Calculated properties

formula, theory, remark, result
single Cu adatom at a B-type step on Cu(111) with W in every other edge site, transition-state theory on PBEsol, "the same calculation in r2SCAN+rVV10 missed its lab check on barriers; the added element's arrangement is assumed; only a scale, as the barrier is under 3 kT", Γ_hop per path on the terrace at 25 °C 3.1e+11 s⁻¹; Γ_hop per path on the terrace at 100 °C 4.4e+11 s⁻¹; Γ_hop per path on the terrace at 250 °C 6.8e+11 s⁻¹; Γ_hop per path on the terrace at 400 °C 8.6e+11 s⁻¹
"a single Ru adatom at a B step (with a triangular microfacet), with Ti in every third site of its edge, of Ru(0001)", transition-state theory on PBEsol, "the same calculation in r2SCAN+rVV10 missed its lab check on barriers; the adatom is metastable, as it's lower once it enters or rearranges the surface; functionals disagree on its spin; the added element's arrangement is assumed", Γ_hop per path on the terrace at 25 °C 0.17 s⁻¹; Γ_hop per path on the terrace at 100 °C 83 s⁻¹; Γ_hop per path on the terrace at 250 °C 93000 s⁻¹; Γ_hop per path on the terrace at 400 °C 4.6e+06 s⁻¹
"single copper adatom at an A-type step, with its square microfacet, on Ir(111)", transition-state theory on PBEsol with r2SCAN+rVV10's prefactor, the same calculation in r2SCAN+rVV10 missed its lab check on barriers, Γ_hop per path on the terrace at 25 °C 3.4e+09 s⁻¹; Γ_hop per path on the terrace at 100 °C 1.3e+10 s⁻¹; Γ_hop per path on the terrace at 250 °C 5.5e+10 s⁻¹
"Mo self-adatom at a close-packed step on Mo(110), Ni impurities filling alternate edge positions", transition-state theory on RPBE with PBEsol's prefactor, "the same calculation in r2SCAN+rVV10 missed its lab check on barriers; the adatom is metastable, as it's lower once it enters or rearranges the surface; the added element's arrangement is assumed", Γ_hop per path on the terrace at 25 °C 18 s⁻¹; Γ_hop per path on the terrace at 100 °C 3000 s⁻¹; Γ_hop per path on the terrace at 250 °C 1e+06 s⁻¹; Γ_hop per path on the terrace at 400 °C 2.7e+07 s⁻¹
isolated W(ads) at step B (triangular microfacet) of Pt(111), transition-state theory on PBEsol, "the same calculation in r2SCAN+rVV10 missed its lab check on barriers; the adatom is metastable, as it's lower once it enters or rearranges the surface", Γ_hop per path on the terrace at 25 °C 2.1e+07 s⁻¹; Γ_hop per path on the terrace at 100 °C 2.4e+08 s⁻¹; Γ_hop per path on the terrace at 250 °C 4e+09 s⁻¹; Γ_hop per path on the terrace at 400 °C 1.9e+10 s⁻¹
a single Mo adatom at a close-packed step of W(110), transition-state theory on r2SCAN+rVV10, this method missed its lab check on barriers; the slab's magnetism may be an artefact, Γ_hop per path on the terrace at 25 °C 0.0095 s⁻¹; Γ_hop per path on the terrace at 100 °C 7.1 s⁻¹; Γ_hop per path on the terrace at 250 °C 14000 s⁻¹; Γ_hop per path on the terrace at 400 °C 890000 s⁻¹
single Rh adatom at a B-type step on Rh(111) with Cu in every other edge site, transition-state theory on RPBE with PBEsol's prefactor, "the same calculation in r2SCAN+rVV10 missed its lab check on barriers; the adatom is metastable, as it's lower once it enters or rearranges the surface; the added element's arrangement is assumed", Γ_hop per path on the terrace at 25 °C 1.3e+09 s⁻¹; Γ_hop per path on the terrace at 100 °C 5.9e+09 s⁻¹; Γ_hop per path on the terrace at 250 °C 3.2e+10 s⁻¹; Γ_hop per path on the terrace at 400 °C 8.3e+10 s⁻¹
single Ru adatom at a close-packed step of fcc Co(100), transition-state theory on r2SCAN+rVV10 with RPBE's prefactor, "this method missed its lab check on barriers; the adatom is metastable, as it's lower once it enters or rearranges the surface", Γ_hop per path on the terrace at 25 °C 0.25 s⁻¹; Γ_hop per path on the terrace at 100 °C 100 s⁻¹; Γ_hop per path on the terrace at 250 °C 100000 s⁻¹; Γ_hop per path on the terrace at 400 °C 4.5e+06 s⁻¹
isolated Cu(ads) at step B (triangular microfacet) of Au(111), transition-state theory on PBEsol with r2SCAN+rVV10's prefactor, the same calculation in r2SCAN+rVV10 missed its lab check on barriers, Γ_hop per path on the terrace at 25 °C 1.8e+10 s⁻¹; Γ_hop per path on the terrace at 100 °C 4.8e+10 s⁻¹
a single Rh adatom at a close-packed step of Ta(110), transition-state theory on RPBE with PBEsol's prefactor, the same calculation in r2SCAN+rVV10 missed its lab check on barriers, Γ_hop per path on the terrace at 25 °C 150 s⁻¹; Γ_hop per path on the terrace at 100 °C 16000 s⁻¹; Γ_hop per path on the terrace at 250 °C 3e+06 s⁻¹; Γ_hop per path on the terrace at 400 °C 5.7e+07 s⁻¹
"Pd monomer at an A step, the kind with square microfacets, on Pd(111)", transition-state theory on r2SCAN+rVV10 with PBEsol's prefactor, this method missed its lab check on barriers; the slab's magnetism may be an artefact, Γ_hop per path on the terrace at 25 °C 1.1e+10 s⁻¹; Γ_hop per path on the terrace at 100 °C 3.2e+10 s⁻¹